First-principles data

uncovered (111) face of rhodium, I atom (in I3Ti; bonded to Ti, and to Rh of the surface) of reacted TiI4 (split into I3Ti (on Rh) and I (on Rh)), coverage 1.01 per nm² by RPBE ΔSCF on r2SCAN+rVV10 geometries (remark: not checked against measurements; other products may be lower) -> core-level I 3d5/2 binding-energy shift (relative to I bonded to Ti in gaseous titanium tetraiodide, after adding the adsorbate-free surface's work function) -1.57 eV